{"compound": "GeP", "space_group": "#160", "method": "r²SCAN+rVV10", "E_form [eV per atom]": 0.0, "experimental value": "GeP (C2/m): formation enthalpy = -0.11 eV/atom (298.15 K)"}
{"compound": "NaAlF4", "space_group": "#14", "method": "r²SCAN", "E_form [eV per atom]": -3.6}
{"compound": "Y2MnPt3Ga4", "space_group": "#115", "method": "r²SCAN", "E_form [eV per atom]": -0.9}
{"compound": "Hf4AlN2", "space_group": "#63", "method": "r²SCAN", "E_form [eV per atom]": -1.2}
{"compound": "La2OSeCl2", "space_group": "#26", "method": "r²SCAN", "E_form [eV per atom]": -3.0}
{"compound": "VMoB3", "space_group": "#63", "method": "r²SCAN", "E_form [eV per atom]": -0.6}
{"compound": "BaGa2GeSe6", "space_group": "C2/c", "method": "r²SCAN+rVV10", "E_form [eV per atom]": -0.9}
{"compound": "CaRhSi", "space_group": "#129", "method": "r²SCAN", "E_form [eV per atom]": -0.9}
{"compound": "MgNiIrAl", "space_group": "#216", "method": "r²SCAN", "E_form [eV per atom]": -0.6}
{"compound": "FePd", "space_group": "Pmma", "method": "r²SCAN", "E_form [eV per atom]": -0.1}
{"compound": "Ca3Ni2Ge2", "space_group": "#57", "method": "r²SCAN", "E_form [eV per atom]": -0.6}
{"compound": "Cu3CdTi4O12", "space_group": "Im-3", "method": "r²SCAN", "E_form [eV per atom]": -2.3}
{"compound": "Y3P2Se", "space_group": "I4/mmm", "method": "r²SCAN", "E_form [eV per atom]": -2.0}
{"compound": "YSc12Zr5", "space_group": "#12", "method": "r²SCAN", "E_form [eV per atom]": 0.1}
{"compound": "Cs3KCu2As2", "space_group": "#6", "method": "r²SCAN+rVV10", "E_form [eV per atom]": -0.4}
{"compound": "FePd4Au5", "space_group": "#12", "method": "r²SCAN", "E_form [eV per atom]": -0.1}
{"compound": "ScMoRh6", "space_group": "P4/mmm", "method": "r²SCAN", "E_form [eV per atom]": -0.5}
{"compound": "UFeH6", "space_group": "C2/m", "method": "r²SCAN", "E_form [eV per atom]": -0.2}
{"compound": "Cs3NaZn2F8", "space_group": "#164", "method": "r²SCAN", "E_form [eV per atom]": -2.8}
{"compound": "Cs2MnZr3O8", "space_group": "#160", "method": "r²SCAN+U", "E_form [eV per atom]": -3.1}
{"compound": "MgTaN2", "space_group": "P4/mmm", "method": "r²SCAN", "E_form [eV per atom]": -1.3}
{"compound": "CsPt(HF2)F4", "space_group": "C2", "method": "r²SCAN", "E_form [eV per atom]": -2.0}
{"compound": "Mg2NiIn8", "space_group": "#123", "method": "r²SCAN", "E_form [eV per atom]": -0.1}
{"compound": "MnAl2Te4", "space_group": "#121", "method": "r²SCAN+rVV10", "E_form [eV per atom]": -0.5}
{"compound": "Nb3MnFe8", "space_group": "R3m", "method": "r²SCAN", "E_form [eV per atom]": -0.1}
{"compound": "CrV3O8", "space_group": "#8", "method": "r²SCAN+U", "E_form [eV per atom]": -2.4}
{"compound": "RuPdGaAl", "space_group": "#47", "method": "r²SCAN", "E_form [eV per atom]": -0.7}
{"compound": "C14H12FeN2O6", "space_group": "C2/c", "method": "r²SCAN+rVV10", "E_form [eV per atom]": -0.3}
{"compound": "La3NpO4Cl4", "space_group": "#99", "method": "r²SCAN", "E_form [eV per atom]": -3.4}
{"compound": "LaZr2Sn", "space_group": "#63", "method": "r²SCAN", "E_form [eV per atom]": -0.5}
{"compound": "Li3Ce2USe6", "space_group": "#12", "method": "r²SCAN", "E_form [eV per atom]": -1.8}
{"compound": "huntite-type CeFe3(BO3)4", "method": "r²SCAN+U", "E_form [eV per atom]": -2.5}